crystal & symmetry & theory & result \\
\hline
rhombohedral Sr$_3$Bi$_2$ & R$\bar{3}$, #148 & r2SCAN+rVV10 & shear modulus 18.2 GPa; Young's modulus 45.4 GPa; Poisson ratio 0.25; density 5.69 g/cm³; hydrostatic bulk modulus 29.6 GPa; universal anisotropy index 0.08 \\
orthorhombic KBaGaTe$_3$ & Cmcm, #63 & r2SCAN+rVV10 & electrons per atom (filled shells, Ga 4p) 2.0; electrons per atom (filled shells, Te 5s) 1.8; band centre from the valence band top (filled shells, Te 5s) -10.26 eV; electrons per atom (filled shells, Te 5p) 4.8; band centre from the valence band top (filled shells, Te 5p) -1.59 eV \\
cubic Sc$_6$Ti$_7$Ni$_{16}$ & Fm$\bar{3}$m, #225 & r2SCAN & nearest neighbours (Ti–Ni) 2.41 Å; nearest neighbours (Sc–Ni) 2.89 Å \\
monoclinic Fr$_2$Fe$_3$F$_8$ & C2/m, #12 & HSE06 & computed least direct gap 3.10 eV; computed band gap with spin-orbit coupling 2.90 eV \\
monoclinic CrGeSe$_3$ & P2$_1$/m, #11 & r2SCAN+rVV10 & shear modulus 22.8 GPa; Young's modulus 57.6 GPa; Poisson ratio 0.26; density 5.52 g/cm³; hydrostatic bulk modulus 33.0 GPa; universal anisotropy index 4.9 \\
tetragonal Ni$_9$Zn$_2$Ga & P4/mmm, #123 & r2SCAN & reflectance (450 nm) 61 %; reflectance (550 nm) 67 %; reflectance (633 nm) 67 %; reflectance (650 nm) 67 % \\
orthorhombic LaY$_6$Pd$_3$ & Cmc2$_1$, #36 & r2SCAN & mean Bader charge (La) 0.64 e; mean Bader charge (Y) 1.20 e; mean Bader charge (Pd) -2.60 e \\
La6GeSi2 & Immm & r2SCAN & states at the Fermi level per eV per atom of its element (La 5d) 1.08; states at the Fermi level per eV per atom of its element (La 4f) 0.094; states at the Fermi level per eV per atom of its element (Ge 4s) 0.024; states at the Fermi level per eV per atom of its element (Ge 4p) 0.19; states at the Fermi level per eV per atom of its element (Si 3p) 0.14 \\
In2TeS5 & P1 & r2SCAN+rVV10 & bulk over shear modulus 2.18; longitudinal sound speed 3.05 km/s; transverse sound speed 1.63 km/s; mean sound speed 1.82 km/s; Debye temperature 179 K; minimum lattice thermal conductivity 0.38 W/(m K) \\
Er7IrI12 & R-3 & r2SCAN+rVV10 & distance to the next valence band 0.00 eV \\
Y2ZrSe5 & Cmcm & r2SCAN+rVV10 & formation energy -1.84 eV/atom \\
rhombohedral BaZrSb$_2$ & R$\bar{3}$m, #166 & r2SCAN+rVV10 & bulk modulus 55 GPa \\
monoclinic Cs$_2$PuB$_2$O$_7$ & C2/c, #15 & r2SCAN shifted to the HSE06 gap & refractive index at 589 nm (at 17° from a) 1.78; refractive index at 589 nm (at 11° from c) 1.82; refractive index at 589 nm (along b) 1.86 \\
monoclinic Ca$_2$Ag$_2$IrO$_6$ & C2/m, #12 & r2SCAN & electrons per atom (filled shells, Ag 4d) 9.7; band centre from the valence band top (filled shells, Ag 4d) -2.68 eV; electrons per atom (filled shells, Ir 5d) 6.1; band centre from the valence band top (filled shells, Ir 5d) -5.13 eV; electrons per atom (filled shells, O 2p) 5.0; band centre from the valence band top (filled shells, O 2p) -3.16 eV \\
tetragonal U$_3$Co$_4$Ge$_7$ & I4/mmm, #139 & r2SCAN & nearest neighbours (Co–Ge) 2.29 Å; nearest neighbours (U–Co) 2.94 Å; nearest neighbours (U–Ge) 2.94 Å \\
rhombohedral HfPtGa$_6$ & R$\bar{3}$m, #166 & r2SCAN & states at the Fermi level 0.28 per eV per atom \\